{"compound": "Mo2CrMn3", "space_group": "R-3m", "system": "substitutional Ni impurity at the Cr site (Ni_Cr), 1 out of 4", "method": "HSE12s", "remark": "doubtful: the cells may be in different spin or electronic states, so their differences needn't come from the stated change", "electronic density of states near the Fermi level (within about 0.4 eV) [states/eV per atom]": 0.694}
{"compound": "ordered Hf0.5Zr0.5W2", "space_group": "F-43m", "method": "r2SCAN+D3(BJ)", "electronic density of states near the Fermi level (within about 0.4 eV) [states/eV per atom]": 0.420}